First-principles data

| compound | space group | system | functional | remark | result |
|---|---|---|---|---|---|
| InAl3P4 | P-43m, No. 215 | carbon on the aluminum site (C_Al), an ordered alloy, with the pure elements as reservoirs | HSE06 | not checked against measurements | formation energy with Fermi level in mid gap 5.38 eV; most stable charge with Fermi level in mid gap 1 e; formation energy with Fermi level at valence band top (charge +1) 4.17 eV; formation energy with Fermi level at valence band top (charge 0) 5.77 eV; formation energy with Fermi level at valence band top (charge -1) 7.54 eV |
| Zn4SeS3 | P-43m, No. 215 | vanadium on the zinc site, an ordered alloy, with the pure elements as reservoirs | r2SCAN with HSE06 band edges | not checked against measurements | formation energy with Fermi level in mid gap 0.39 eV; most stable charge with Fermi level in mid gap 1 e |
| Ga7AlAs8 | F-43m, No. 216 | boron interstitial (B_i), an ordered alloy, with the pure elements as reservoirs | rev-vdW-DF2 with HSE06 band edges | a lower state may be missing; not checked against measurements | formation energy with Fermi level in mid gap 3.86 eV; most stable charge with Fermi level in mid gap 1 e |
| Al4Sb3As | P-43m, No. 215 | zinc interstitial (Zn_i), an ordered alloy, with the pure elements as reservoirs | HSE06 | a lower state may be missing; not checked against measurements | formation energy with Fermi level in mid gap 1.49 eV; most stable charge with Fermi level in mid gap 1 e; formation energy with Fermi level at valence band top (charge +2) 0.58 eV; formation energy with Fermi level at valence band top (charge +1) 0.78 eV; formation energy with Fermi level at valence band top (charge 0) 1.51 eV |
| MgZnO2 | Pmc21, No. 26 | tin on the magnesium site (Sn_Mg), an ordered alloy, with the pure elements as reservoirs | HSE06 | not checked against measurements | formation energy with Fermi level in mid gap 2.58 eV; most stable charge with Fermi level in mid gap 2 e; formation energy with Fermi level at valence band top (charge +2) -1.29 eV; formation energy with Fermi level at valence band top (charge +1) 1.59 eV; formation energy with Fermi level at valence band top (charge 0) 4.60 eV |
| luzonite Ga3AlAs4 | P-43m, No. 215 | beryllium on the gallium site (Be_Ga), an ordered alloy, with the pure elements as reservoirs | HSE06 | not checked against measurements | formation energy with Fermi level in mid gap 0.36 eV; most stable charge with Fermi level in mid gap -1 e; formation energy with Fermi level at valence band top (charge -1) 1.19 eV |
| BiSbTe3 | P2/m, No. 10 | carbon on the tellurium site (C_Te), an ordered alloy, on the 1a site with 4 Sb + 2 Bi neighbours at a mean 3.21 Å, with the pure elements as reservoirs | rev-vdW-DF2 with HSE06 band edges | an unsure finite-size correction; not checked against measurements | formation energy with Fermi level in mid gap 4.36 eV; most stable charge with Fermi level in mid gap -2 e |
| galena (PbS) | - | carbon on the sulfur site (C_S), with the pure elements as reservoirs | rev-vdW-DF2 with HSE06 band edges | not checked against measurements | formation energy with Fermi level in mid gap 4.98 eV; most stable charge with Fermi level in mid gap -2 e |
| α-AlF3 | R-3c | S on F's site, with the pure elements as reservoirs | HSE06 | not checked against measurements | formation energy with Fermi level in mid gap 7.07 eV; most stable charge with Fermi level in mid gap 0.00 e; formation energy with Fermi level at valence band top (charge +3) -2.71 eV; formation energy with Fermi level at valence band top (charge +1) 3.18 eV; formation energy with Fermi level at valence band top (charge 0) 7.07 eV; formation energy with Fermi level at valence band top (charge -1) 13.46 eV |
| Zn2SnO4 | P4122, No. 91 | carbon on the tin site (C_Sn), with the pure elements as reservoirs | r2SCAN with HSE06 band edges | not checked against measurements | formation energy with Fermi level in mid gap 3.65 eV; most stable charge with Fermi level in mid gap 0.00 e |
| bromellite (BeO) | - | iridium on the beryllium site (Ir_Be), with the pure elements as reservoirs | HSE06 | a hybrid suits this metal reservoir poorly; not checked against measurements | formation energy with Fermi level in mid gap 10.86 eV; most stable charge with Fermi level in mid gap 0.00 e; formation energy with Fermi level at valence band top (charge +3) 3.87 eV; formation energy with Fermi level at valence band top (charge +2) 4.71 eV; formation energy with Fermi level at valence band top (charge +1) 6.89 eV; formation energy with Fermi level at valence band top (charge 0) 10.86 eV |
| Al2SbAs | P-4m2, No. 115 | molybdenum on the aluminum site (Mo_Al), an ordered alloy, with the pure elements as reservoirs | rev-vdW-DF2 with HSE06 band edges | not checked against measurements | formation energy with Fermi level in mid gap 3.17 eV; most stable charge with Fermi level in mid gap 1 e |
| rhombohedral Sb2Te3 | R-3m | interstitial Ag, with the pure elements as reservoirs | r2SCAN+rVV10 with HSE06 band edges | an unsure finite-size correction; a lower state may be missing; not checked against measurements | formation energy with Fermi level in mid gap 0.59 eV; most stable charge with Fermi level in mid gap 1 e |
| In3AlAs4 | P-43m | Er on In's site, an ordered alloy, with the pure elements as reservoirs | HSE06 | the guest's 4f shell is frozen; not checked against measurements | formation energy with Fermi level in mid gap -1.14 eV; most stable charge with Fermi level in mid gap 0.00 e; formation energy with Fermi level at valence band top (charge 0) -1.14 eV |
| Ge4SeS3 | P-1, No. 2 | phosphorus interstitial (P_i), an ordered alloy, with the pure elements as reservoirs | r2SCAN+rVV10 with HSE06 band edges | a lower state may be missing; not checked against measurements | formation energy with Fermi level in mid gap 1.15 eV; most stable charge with Fermi level in mid gap -1 e |
| tetragonal rutile SnO2 | - | platinum on the tin site (Pt_Sn), with the pure elements as reservoirs | rev-vdW-DF2 with HSE06 band edges | not checked against measurements | formation energy with Fermi level in mid gap 3.61 eV; most stable charge with Fermi level in mid gap 0.00 e |
| Al8SbAs7 | F-43m | interstitial Ta, an ordered alloy, with the pure elements as reservoirs | r2SCAN with HSE06 band edges | a lower state may be missing; not checked against measurements | formation energy with Fermi level in mid gap 3.25 eV; most stable charge with Fermi level in mid gap 2 e |
| As2Se3 | C2/m, No. 12 | nickel interstitial (Ni_i), with the pure elements as reservoirs | HSE06 | a lower state may be missing; a hybrid suits this metal reservoir poorly; not checked against measurements | formation energy with Fermi level in mid gap -0.12 eV; most stable charge with Fermi level in mid gap 2 e; formation energy with Fermi level at valence band top (charge +2) -1.14 eV |
| α-Ga2O3 | R-3c, No. 167 | cerium on the gallium site (Ce_Ga), with the pure elements as reservoirs | r2SCAN with HSE06 band edges | not checked against measurements | formation energy with Fermi level in mid gap -3.11 eV; most stable charge with Fermi level in mid gap 1 e |
| CdTe | - | nitrogen on the tellurium site (N_Te), with the pure elements as reservoirs | HSE06 | not checked against measurements | formation energy with Fermi level in mid gap 3.40 eV; most stable charge with Fermi level in mid gap -1 e; formation energy with Fermi level at valence band top (charge -1) 4.18 eV |
| GaP | - | gold on the gallium site (Au_Ga), with the pure elements as reservoirs | HSE06 | not checked against measurements | formation energy with Fermi level in mid gap 2.26 eV; most stable charge with Fermi level in mid gap -1 e; formation energy with Fermi level at valence band top (charge 0) 2.79 eV; formation energy with Fermi level at valence band top (charge -1) 3.39 eV; formation energy with Fermi level at valence band top (charge -2) 4.53 eV |
| HfZrO4 | P21, No. 4 | cadmium on the zirconium site (Cd_Zr), an ordered alloy, with the pure elements as reservoirs | HSE06 | a hybrid suits this metal reservoir poorly; not checked against measurements | formation energy with Fermi level in mid gap 7.74 eV; most stable charge with Fermi level in mid gap -2 e; formation energy with Fermi level at valence band top (charge 0) 11.09 eV; formation energy with Fermi level at valence band top (charge -2) 13.48 eV |
| Dy2O3 | Ia-3 | Pb on Dy's site, on the 8a site with 6 O neighbours at a mean 2.28 Å, with the pure elements as reservoirs | r2SCAN with HSE06 band edges | the guest's 4f shell is frozen; not checked against measurements | formation energy with Fermi level in mid gap 7.16 eV; most stable charge with Fermi level in mid gap -1 e |
| Mg3CdTe4 | P-43m, No. 215 | tin on the cadmium site (Sn_Cd), an ordered alloy, with the pure elements as reservoirs | rev-vdW-DF2 with HSE06 band edges | not checked against measurements | formation energy with Fermi level in mid gap 1.18 eV; most stable charge with Fermi level in mid gap 0.00 e |
| ferroelectric LiTaO3 | R3c | interstitial Au, with the pure elements as reservoirs | rev-vdW-DF2 with HSE06 band edges | a lower state may be missing; the guest may have taken a host atom's site; not checked against measurements | formation energy with Fermi level in mid gap 3.71 eV; most stable charge with Fermi level in mid gap 1 e |
| Si2CN4 | Aea2, No. 41 | cobalt on the carbon site (Co_C), with the pure elements as reservoirs | HSE06 | a hybrid suits this metal reservoir poorly; not checked against measurements | formation energy with Fermi level in mid gap 4.28 eV; most stable charge with Fermi level in mid gap -1 e; formation energy with Fermi level at valence band top (charge +1) 3.46 eV; formation energy with Fermi level at valence band top (charge 0) 4.34 eV; formation energy with Fermi level at valence band top (charge -1) 7.17 eV; formation energy with Fermi level at valence band top (charge -2) 10.26 eV |
| Ge4Se3S | P-1 | W on Ge's site, an ordered alloy, on the 2i site with 1 S + 2 Se neighbours at a mean 2.53 Å, with the pure elements as reservoirs | rev-vdW-DF2 with HSE06 band edges | not checked against measurements | formation energy with Fermi level in mid gap 2.45 eV; most stable charge with Fermi level in mid gap 0.00 e |
| zinc blende CdS | - | iron interstitial (Fe_i), with the pure elements as reservoirs | HSE06 | a lower state may be missing; a hybrid suits this metal reservoir poorly; not checked against measurements | formation energy with Fermi level in mid gap 0.05 eV; most stable charge with Fermi level in mid gap 2 e; formation energy with Fermi level at valence band top (charge +2) -2.06 eV; formation energy with Fermi level at valence band top (charge +1) -0.27 eV |
| MgZn7Se8 | F-43m | Sr on Mg's site, an ordered alloy, with the pure elements as reservoirs | r2SCAN with HSE06 band edges | not converged with the cell's size; not checked against measurements | formation energy with Fermi level in mid gap 0.10 eV; most stable charge with Fermi level in mid gap 0.00 e |
| 2H-MoTe2 | P63/mmc, No. 194 | nickel interstitial (Ni_i), with the pure elements as reservoirs | rev-vdW-DF2 with HSE06 band edges | a lower state may be missing; not checked against measurements | formation energy with Fermi level in mid gap 0.74 eV; most stable charge with Fermi level in mid gap 0.00 e |
| tetragonal BaTiO3 | P4mm, No. 99 | bromine on the oxygen site (Br_O), on the 1b site with 2 Ti neighbours at a mean 2.05 Å, with the pure elements as reservoirs | r2SCAN with HSE06 band edges | the perfect host is probably unstable at 0 K; not checked against measurements | formation energy with Fermi level in mid gap 3.92 eV; most stable charge with Fermi level in mid gap 1 e |
| InAlP2 | P-4m2, No. 115 | boron on the indium site (B_In), with the pure elements as reservoirs | r2SCAN with HSE06 band edges | not checked against measurements | formation energy with Fermi level in mid gap 1.52 eV; most stable charge with Fermi level in mid gap 0.00 e |